Pbcn HfO2 (111) slab in vacuum (5 cation layers), indexed on a 4.9 × 5.7 × 5.2 Å cell, at -1.5% biaxial strain, bare by r2SCAN+rVV10 (remark: not checked against measurements; the film left that phase as it relaxed, and what it became depends on the search) -> eff. coordination no., cation layer 1 from the surface, avg. of both faces 5.5, eff. coordination no., cation layer 2 from the surface, avg. of both faces 6.6, eff. coordination no., cation layer 3 from the surface, avg. of both faces 6.7
a free-standing (010) film of 12 cation layers cut from monoclinic (P21/c) ZrO2, bare by r2SCAN+rVV10 (remark: not checked against measurements) -> eff. coordination no., cation layer 1 from the surface, avg. of both faces 5.2, eff. coordination no., cation layer 2 from the surface, avg. of both faces 6.5, eff. coordination no., cation layer 3 from the surface, avg. of both faces 6.6, eff. coordination no., cation layer 4 from the surface, avg. of both faces 6.7, eff. coordination no., cation layer 5 from the surface, avg. of both faces 6.7, eff. coordination no., cation layer 6 from the surface, avg. of both faces 6.7